compound, symmetry, system, theory, remark, result
Zr7W6O30, No. 143, -, DFT-PBEsol, -, elastic constant C33 175.4 GPa; elastic constant C44 76.23 GPa; Poisson's ratio (Hill average) 0.257; longitudinal speed of sound in a polycrystal 5.461 km/s; transverse speed of sound in a polycrystal 3.125 km/s; elastic Debye temperature 430.3 K
TaW2S4Se2, No. 156, "(0001)-plane biaxial strain: +2.25%, cell clamped out of plane", rMGGAC, -, density of states within about 0.2 eV of the Fermi level 0.264 states/eV per atom
CN6O, No. 62, "(001)-plane biaxial strain: +2.25%, cell clamped out of plane", rev-vdW-DF2, doubtful, hole mass (harmonic mean over directions) 3.488 m_e
BaMgAuSi2, No. 119, -, DFT (LDA), -, energy of formation -0.53 eV/atom
TiCoNi2Ge2, P4mm, on the lattice of TiPdNi2Ge2, DFT-HSE06, -, calculated band gap 0.00 eV
PtRh3Al4, Im-3m, -, HISS, doubtful: the cell is unstable against strain in DFT, elastic constant C11 154.2 GPa; elastic constant C12 255.9 GPa; elastic constant C44 118.4 GPa
Sn5Pb3Si2, No. 44, -, PET-MAD-S 1.6 (machine-learned potential), without LO-TO splitting, top optical phonon 300 cm-1
V3GaC, No. 221, -, DFT-PBEsol, without LO-TO splitting, top optical phonon 786 cm-1
ordered Ta0.25Nb0.75B, No. 221, +1.6% strain applied along the [110] axis, WC, -, density of states within about 0.2 eV of the Fermi level 0.224 states/eV per atom
V5B6, Cmmm, -1.2% biaxial strain in the (001) plane, DFT-r2SCAN, -, longest distance from V to its first shell of neighbours 2.348 Å; strain normal to the (001) plane 0.665 %
Nb2Ni, No. 65, Amm2-ordered, optB86b-vdW, -, calculated band gap 0.00 eV
Pd2Zn3, No. 164, "biaxial ε∥ = +2%, (0001) plane", DFT-PBEsol, -, volume 16.0 Å³/atom
BeHg3S2Te2, No. 160, -, DFT-PBEsol, -, bulk modulus 53 GPa
C2H4N2NiSe4, No. 14, -, r2SCAN+rVV10, doubtful: it includes the strain energy of another functional's geometry, energy of formation -0.03 eV/atom
InB4P3As2, No. 160, -, r2SCAN+rVV10, -, calculated band gap 0.00 eV
ordered K0.5Rb0.5CdRuCl6, No. 5, -, DFT-r2SCAN, -, net moment 0.11 μB/atom
Ca3Ga3Sn2VO14, No. 150, -, DFT-PBEsol, doubtful, mean electron mass 1.48 m_e
Ta2Al3Ti2, No. 166, -, DFT-PBEsol, -, volume 16.1 Å³/atom
LiZn2AlSe4, No. 82, -, HSE12+SOC, -, elastic constant C33 75.75 GPa; elastic constant C44 32.98 GPa; Poisson's ratio (Hill average) 0.295; longitudinal speed of sound in a polycrystal 4.461 km/s; transverse speed of sound in a polycrystal 2.406 km/s; elastic Debye temperature 281.7 K
thortveitite-type indium pyrosilicate, -, "biaxial ε∥ = -1.5%, (010) plane", DFT-PBEsol, doubtful, hole mass (harmonic mean over directions) 2.010 m_e
FePt2Ni, Pmmm, -, DFT-HSE06, -, net moment 1.31 μB/atom
Zr3ScPt4Pd8, I4/mmm, -, DFT-r2SCAN, -, density 12.68 g/cm³; mean distance to the nearest neighbour 2.811 Å; lattice constant a 7.958 Å; lattice constant c 8.068 Å; mean distance from the Sc site to its 12 nearest neighbours 2.827 Å
Ag3InAl2Se6, No. 122, -, MACE-MPA-0 (machine-learned potential), -, energy of formation -0.57 eV/atom
NpSe2, P4/nmm, -, mBEEF, doubtful: it includes the strain energy of another functional's geometry, energy of formation -0.79 eV/atom